Simulation summary

additional O atom in a-W₅₀Si₂₀N₃₀, in one cell, at the highest saddle of the easiest endless path, with nearby atoms Si 1.69, Si 1.99, W 2.04, W 2.46 Å away; DFT-r2SCAN (remark: a learned potential made the glass); imaginary frequency of O with host atoms frozen, lowest of three modes: 212 cm^-1; frequency of the second-lowest of the three oxygen vibrational modes with the host held fixed: 376 cm^-1; highest of the three O vibrational frequencies with host atoms fixed: 780 cm^-1